Simulation summary

formula & symmetry & system & experiment & theory & remark & result \\
\hline
fcc ruthenium(111) slab & - & t_film = 15.2 Å & Ru (hexagonal close packed, P63/mmc): work function = 4.71 eV & optB88-vdW & - & work function 5.2 eV \\
Bi2 Ge2 Se5 & P-3m1, no. 164 & - & - & LDA & - & hole mass (harmonic mean over directions) 0.230 m_e \\
Ni1 O1 S1 & R3m, no. 160 & nanosheet, 1 layer thick & - & HSE & - & calculated band gap 1.3 eV \\
C5 Hf1 Ta2 V2(010) slab & Immm, no. 71 & t_film = 8.8 Å & - & PET-OMAD-S (machine-learned potential) & - & surface energy 1.5 J/m² \\
Bi3 Sb1 Se3 Te3(010) slab & Cm, no. 8 & t_film = 4.2 Å & - & GGA-PBEsol & - & electron affinity 3.6 eV \\
Au4 Y3 & R-3, no. 148 & V(Y)^0 center, periodic cell with 28 atoms & - & r²SCAN & - & density of states within about 0.4 eV of the Fermi level 0.656 states/eV per atom \\
Al1 Ga1 In1 N3(001) slab & P21, no. 4 & t_film = 14.7 Å & - & GGA-PBEsol & - & electron affinity 4.5 eV \\
Ge3 S1 Se3 Sn1 & Pm, no. 6 & S(Ge)^0 center (site 2 of 3), 32-atom cell, chemical potentials of the pure elements & - & LDA & doubtful: it includes the strain energy of another functional's geometry & defect formation energy 1.4 eV \\
pyrite-type nickel diarsenide(001) slab & Pa-3, no. 205 & t_film = 8.7 Å & - & GGA-PBE & - & density of states within about 0.2 eV of the Fermi level 0.411 states/eV per atom \\
AuAg & Pmmn & - & - & EAM (force field) & - & volume 17 Å³ per atom \\
Mo2 S5 Te3 W2 & Cm, no. 8 & nanosheet, 2-layer slab & - & GGA-PBE & doubtful & ionization potential 4.2 eV \\
Ga3 In1 S2 Se2 & P3m1, no. 156 & Br(Se) center (site 1 of 2), dopant: Br, 25% & - & GGA-PBEsol & - & calculated gap between filled and empty levels 0.000 eV \\
cobalt monoboride(001) slab & Pnma, no. 62 & t_film = 7.8 Å & - & GGA-PBEsol & - & mean distance to the nearest neighbour 1.904 Å; distance between the film's outermost nuclei 6.558 Å; shortest distance between two atoms 1.734 Å \\
RbAuSe & Cmcm & neutral Rb-on-Au antisite, under +1.5% of biaxial strain in the (001) plane, 24-atom cell, from the pure elements & - & LDA & doubtful: it includes the strain energy of another functional's geometry & defect formation energy -1.3 eV \\
vanadyl molybdate & P4/n, no. 85 & nanosheet, 2-layer slab & - & rVV10 & - & cleavage energy 0.7 J/m² \\
Fe1 Nb4 Se8 & C2/m, no. 12 & - & Fe1 Nb4 Se8 (P63/mmc): band gap = 0 eV (metallic, no gap) & PBE+D3(BJ) & - & calculated band gap 0.0 eV \\
Al3 Ga2 In1 N6 & Cm, no. 8 & - & - & r²SCAN & - & volume 12 Å³ per atom \\
Mo2 N3 Ru1 & Cc, no. 9 & V(Mo)^0 center (site 2 of 2), 36-atom cell, chemical potentials of the pure elements & - & LDA & doubtful: it includes the strain energy of another functional's geometry & defect formation energy 1.7 eV \\
ordered SnSe1.75S0.25 & R3m, no. 160 & - & - & PET-MAD-S 1.6 (machine-learned potential) & - & bulk modulus 40 GPa \\
As1 Cu2(100) slab & P4/nmm, no. 129 & t_film = 9.4 Å & - & GGA-PBEsol & - & work function 4.9 eV \\
WIrO4 & Cmmm & (100) surface, 13.2 Å film & - & r²SCAN & - & work function 5.9 eV \\
MnP-type palladium monogermanide(010) slab & Pnma, no. 62 & t_film = 8.9 Å & - & r²SCAN & - & work function 4.6 eV \\
Li2 Se4 Sn1 Zn1 & I-4, no. 82 & Cd(Zn) center, 1 of 4 replaced & - & GGA-PBE & - & lattice constant a 5.999 Å; lattice constant c 11.52 Å; mean distance from the doped site to its 4 nearest neighbours 2.665 Å; change in volume per atom 1.580 % \\
Ge2 Mo1 Si4 W2(100) slab & Fmm2, no. 42 & t_film = 4.6 Å & - & GGA-PBEsol & - & surface energy 2.2 J/m² \\